[LDA] NbOI2-type monolayer of NbOClBr (Cl above, Br below), energy-minimized from a polar starting model (remark: the same calculation in r2SCAN+rVV10 missed its lab check): metal-site polar displacement along the M–O chains = 0.041 Å